{"formula": "LiIn5S4Se4", "sg": "P-42m, no. 111", "case": "+1% [110] uniaxial strain", "xc": "r²SCAN", "m_e* [mₑ]": 0.19}
{"formula": "MgNiC2O6", "sg": "R-3, no. 148", "xc": "GGA-PBEsol", "remark": "doubtful", "m_e* [mₑ]": 3.51}